Within GGA-PBE, Zn4Se3S [#215] is found to have a mixing energy relative to ZnSe and ZnS in the F-43m structure of 7.339 meV atom⁻¹.